Computed values

Formula & Symmetry & System & Theory & Remark & Result \\
\hline
ordered Cd$_{0.6}$Hg$_{0.4}$S & R3m & - & CAM-B3LYP & - & volume per atom 25.8 Å3/atom \\
TiHfAu & P4/nmm & - & SevenNet-0 (machine-learned potential) & doubtful: it relaxed to a cell whose proportions differ from the given one's by over 8% & volume per atom 18.9 Å3/atom \\
antiperovskite Ca$_3$SnO & - & +0.75% biaxial strain in the (111) plane & vdW-DF2 & - & lowest zone-centre optic mode frequency (negative when imaginary) 99.22 cm^-1 \\
Hf$_2$As$_2$Se & P$\bar{3}$m1 & - & AM05 & without LO-TO splitting & top zone-centre optical mode 220 cm^-1 \\
Mn$_3$Pb & Pm$\bar{3}$m & - & SevenNet-0 (machine-learned potential) & not the ground state; without LO-TO splitting & top zone-centre optical mode 192 cm^-1 \\
ordered Mg$_{0.5}$Zn$_{0.5}$Sr & Fm$\bar{3}$m & - & optB86b-vdW & - & E$_{form}$ -0.11 eV/atom \\
SrCa$_2$Cd & P4mm & - & BLYP & - & volume per atom 38.0 Å3/atom \\
CsTe & Pbam & - & DFT-LDA & - & computed energy gap 1.01 eV \\
Mo3AlCN & P-3m1 & on the lattice of Ti3AlCN & DFT (PBEsol) & - & DOS within ~0.4 eV of E$_F$ 0.760 states/eV per atom \\
Mo$_6$RuCo & Pm$\bar{3}$ & on the lattice of V6RuCo & DFT (PBEsol) & doubtful & ρ(300 K) 53.7 μΩ-cm \\
MgSc3N & Pm-3m & - & WC & doubtful: it includes the strain energy of another functional's geometry & E$_{form}$ -0.97 eV/atom \\
BaSiClF$_5$ & I4mm & - & r2SCAN meta-GGA & - & conduction-band effective mass 0.57 m0 \\
LiAgS & Cmme & - & DFT (PBEsol) & - & average electronic part of the relative permittivity 5.973; long-wavelength index of refraction (isotropic average) 2.444 \\
SbAlB$_2$P$_4$ & Pm & on the lattice of GaAlB2P4 & DFT (PBEsol) & - & DOS within ~0.2 eV of E$_F$ 0.294 states/eV per atom \\
ordered MnAl$_{1.5}$In$_{0.5}$ & Fmmm & - & HSE06 hybrid DFT & - & magnetic moment per atom 1.09 μB per atom \\
Sc$_2$MnAgC & P4/mmm & +1.5% uniaxial strain along [001], other dimensions held & DFT (PBEsol) & - & magnetic moment per atom 0.00 μB per atom \\